{"formula": "monoclinic HfO2", "case": "nitrogen interstitial next to a nitrogen interstitial", "xc": "r²SCAN", "remark": "N_i can rearrange into a lower defect", "complex binding energy (N_i[2+] + N_i[2+] → (N_i–N_i)[4+], positive = bound) [eV]": -0.17, "complex binding energy (N_i[+] + N_i[+] → (N_i–N_i)[2+], positive = bound) [eV]": 1.87, "complex binding energy (N_i[0] + N_i[0] → (N_i–N_i)[0], positive = bound) [eV]": 3.21, "complex binding energy (N_i[-] + N_i[0] → (N_i–N_i)[-], positive = bound) [eV]": 2.47, "complex binding energy (N_i[-] + N_i[-] → (N_i–N_i)[2-], positive = bound) [eV]": 1.67}
{"formula": "HfZrO4", "sg": "Pc", "case": "Al on Hf's site next to Y on Zr's site, an ordered alloy", "xc": "PBE0", "complex binding energy (Al_Hf[-] + Y_Zr[-] → (Al_Hf–Y_Zr)[2-], positive = bound) [eV]": -0.02}